Calculated properties

r2SCAN+rVV10 predicts that the reaction P (adatom) + Si (top layer) → P (top layer) + Si (adatom) (incorporation of an adatom) on clean Si(001)-2×1, strained by +3.0% in its plane (2.51 nm² cell) (remark: a bare dimer is flat rather than buckled in some state; on this stretched face a flat dimer may be lower) has an average distance from the P adatom to its bonded host neighbors of 2.29 Å.